{"formula": "TaSe2H", "sg": "R3m, no. 160", "case": "freestanding sheet, thickness 1 layer", "xc": "rev-vdW-DF2", "ionization potential [eV]": 6.2}
{"formula": "MgPbSnS3(11-20) surface", "sg": "P3m1, no. 156", "case": "thickness t = 7.9 Å", "xc": "HISS", "ionization potential [eV]": 5.3}
{"formula": "Sr3Al2O6(101) surface", "sg": "I4/mmm, no. 139", "case": "thickness t = 3.7 Å", "xc": "TASK", "ionization potential [eV]": 4.8}
{"formula": "PtS2", "sg": "R-3m, no. 166", "case": "freestanding sheet, 2-layer-thick film", "xc": "rev-vdW-DF2", "ionization potential [eV]": 6.1}
{"formula": "WMo4S5Se5", "sg": "Cm", "case": "sheet, 1 layer", "xc": "r2SCAN+D3(BJ)", "remark": "doubtful", "ionization potential [eV]": 5.8}
{"formula": "ordered Hf0.25Zr0.75Se2", "sg": "R-3m, no. 166", "case": "freestanding sheet, thickness 1 layer", "xc": "GAM", "ionization potential [eV]": 5.5}
{"formula": "Sn2HfSiO6", "sg": "R3, no. 146", "case": "freestanding sheet, 2-layer-thick film", "xc": "LDA", "remark": "doubtful", "ionization potential [eV]": 5.1}
{"formula": "Ba2SrWO6", "sg": "C2/m", "case": "(010) surface, 9.0 Å film", "xc": "HSE", "ionization potential [eV]": 6.1}